We ran PET-OMat-S+D3(BJ) (machine-learned potential) on LiRbTe in No. 187 and found that its formation energy is -1.02 eV per atom.
We ran optB86b-vdW on Ba2CaCdSr in No. 123 and found that its electronic DOS in a window of about ±0.2 eV centered on the Fermi energy is 1.502 states/eV per atom.